Simulation summary

monoclinic zirconia (P2₁/c, #14), Cu at the Zr position (Cu(Zr)), total spin moment of 1 μB in the 0 charge state and 0 μB in the -1 charge state; r2SCAN (remark: the spin is unsure; the host also self-traps holes; from an extrapolated curve; such barriers missed their lab check, and real ones can be far lower); height of the crossing point above the initial-state minimum in the configuration coordinate diagram, hole capture at q = -1 0.08 eV; Marcus hole-capture barrier, q = -1 0.11 eV
α-alumina, Be at the Al position (Be(Al)), total spin moment of 3 μB in the +2 charge state and 2 μB in the +1 charge state; HSE06 (remark: the spin is unsure; such barriers missed their lab check, and real ones can be far lower); height of the crossing point above the initial-state minimum in the configuration coordinate diagram, hole capture at q = +1 0.14 eV
tetragonal SrTiO3 (I4/mcm), W on Ti's site, net spin 0 μB at charge +2 and 1 μB at charge +1; HSE06 (remark: depends on the cell's size; may include a distortion of the host itself; such barriers missed their lab check, and real ones can be far lower); classical electron-capture energy barrier from the crossing of the configuration-coordinate curves, initial charge +2 0.14 eV; height of the crossing point above the initial-state minimum in the configuration coordinate diagram, hole capture at q = +1 1.61 eV
hexagonal lanthanum oxide (P3̄m1, #164), Cr at the La position (Cr(La)), total spin moment of 0 μB in the +3 charge state and 1 μB in the +2 charge state; r2SCAN (remark: the host also self-traps holes; such barriers missed their lab check, and real ones can be far lower); height of the crossing point above the initial-state minimum in the configuration coordinate diagram, hole capture at q = +2 0.01 eV; Marcus hole-capture barrier, q = +2 0.02 eV
beta-gallium oxide, defect pair of Ca at the Ga position and a vacant O site (Ca(Ga)–Va(O)), Ga site with 4 O neighbours at a mean 1.84 Å and O site with 3 Ga neighbours at a mean 1.91 Å, magnetic moment 1 μ_B at q = +2 and 0 μ_B at q = +1, metastable configuration at q = +1; r2SCAN (remark: one charge would lose its carrier to a band; the host also self-traps holes; from an extrapolated curve; such barriers missed their lab check, and real ones can be far lower); height of the crossing point above the initial-state minimum in the configuration coordinate diagram, hole capture at q = +1 0.34 eV; Marcus hole-capture barrier, q = +1 0.35 eV
4H-SiC (P63mc), Al on Si's site next to interstitial F, on the hexagonal site of Si, net spin 0 μB at charge 0 and 1 μB at charge -1, in a metastable form at charge 0; HSE06 (remark: one charge is never the lowest (negative U); the carrier changes its orbital on the way; one vibration describes it poorly; from an extrapolated curve; such barriers missed their lab check, and real ones can be far lower); classical electron-capture energy barrier from the crossing of the configuration-coordinate curves, initial charge 0 1.08 eV
wurtzite ZnO (P63mc), In on Zn's site next to interstitial H, net spin 1 μB at charge +1 and 0 μB at charge 0, in a metastable form at charge 0; r2SCAN (remark: one charge is never the lowest (negative U); the pair isn't bound at some charges; one charge would lose its carrier to a band; such barriers missed their lab check, and real ones can be far lower); classical electron-capture energy barrier from the crossing of the configuration-coordinate curves, initial charge +1 0.19 eV; height of the crossing point above the initial-state minimum in the configuration coordinate diagram, hole capture at q = 0 0.28 eV
monoclinic hafnium oxide, defect pair of N at the O position and Ta at the Hf position (N(O)–Ta(Hf)), oxygen site having 4 hafnium neighbours, mean distance 2.20 Å, excess of spin-up over spin-down worth 0 μB at charge 0 and 1 μB at charge -1; HISS (remark: from an extrapolated curve; such barriers missed their lab check, and real ones can be far lower); classical electron-capture energy barrier from the crossing of the configuration-coordinate curves, initial charge 0 0.00 eV
diamond cubic silicon, defect pair of Au on a lattice site and interstitial Cr (Au(Si)–Crᵢ), total spin moment of 3 μB in the 0 charge state and 4 μB in the -1 charge state; HISS (remark: from an extrapolated curve; such barriers missed their lab check, and real ones can be far lower); classical electron-capture energy barrier from the crossing of the configuration-coordinate curves, initial charge 0 0.04 eV; height of the crossing point above the initial-state minimum in the configuration coordinate diagram, hole capture at q = -1 1.87 eV
B1 magnesium oxide, interstitial H (Hᵢ), total spin moment of 1 μB in the 0 charge state and 0 μB in the -1 charge state; DD-r2SCAN (remark: one charge is never the lowest (negative U); such barriers missed their lab check, and real ones can be far lower); classical electron-capture energy barrier from the crossing of the configuration-coordinate curves, initial charge 0 0.13 eV; Marcus barrier for electron capture in charge state 0 0.17 eV; height of the crossing point above the initial-state minimum in the configuration coordinate diagram, hole capture at q = -1 2.06 eV; Marcus hole-capture barrier, q = -1 1.15 eV
cubic indium oxide, Tc at the In position (Tc(In)), In site type: 6 × O at mean 2.19 Å, spin polarization 2 μB at q = +2 and 3 μB at q = +1, metastable minimum used for q = +1; r2SCAN (remark: the host also self-traps holes; such barriers missed their lab check, and real ones can be far lower); height of the crossing point above the initial-state minimum in the configuration coordinate diagram, hole capture at q = +1 0.02 eV
InGaZnO4 (P2/m), Hf on In's site next to a vacancy of Ga, with its cations ordered, on the In site with 6 O neighbours at a mean 2.19 Å, net spin 2 μB at charge 0 and 1 μB at charge -1; HISS (remark: one charge is never the lowest (negative U); such barriers missed their lab check, and real ones can be far lower); classical electron-capture energy barrier from the crossing of the configuration-coordinate curves, initial charge 0 0.17 eV; Marcus barrier for electron capture in charge state 0 0.22 eV; Marcus hole-capture barrier, q = -1 0.02 eV
α-gallium nitride, defect pair of Mg at the Ga position and a vacant Ga site (Mg(Ga)–Va(Ga)), total spin moment of 1 μB in the +1 charge state and 0 μB in the 0 charge state; HISS (remark: from an extrapolated curve; such barriers missed their lab check, and real ones can be far lower); height of the crossing point above the initial-state minimum in the configuration coordinate diagram, hole capture at q = 0 0.24 eV
2H-MoS2 (P63/mmc), interstitial H, net spin 1 μB at charge 0 and 0 μB at charge -1; HSE06 (remark: from an extrapolated curve; such barriers missed their lab check, and real ones can be far lower); classical electron-capture energy barrier from the crossing of the configuration-coordinate curves, initial charge 0 0.00 eV
zinc blende gallium arsenide (F4̄3m, #216), Nb at the Ga position (Nb(Ga)), total spin moment of 1 μB in the +1 charge state and 2 μB in the 0 charge state; HISS (remark: such barriers missed their lab check, and real ones can be far lower); height of the crossing point above the initial-state minimum in the configuration coordinate diagram, hole capture at q = 0 0.04 eV; Marcus hole-capture barrier, q = 0 0.04 eV
beta-silicon nitride, defect pair of a vacant Si site and interstitial H (Va(Si)–Hᵢ), μ_tot(q = -1) = 0 μB, μ_tot(q = -2) = 1 μB, q = -2 in a metastable atomic configuration; HISS (remark: a lower electronic state was found; one charge is never the lowest (negative U); the carrier moves to other atoms on the way, and a lower barrier may exist; one vibration describes it poorly; such barriers missed their lab check, and real ones can be far lower); classical electron-capture energy barrier from the crossing of the configuration-coordinate curves, initial charge -1 0.01 eV; Marcus barrier for electron capture in charge state -1 0.01 eV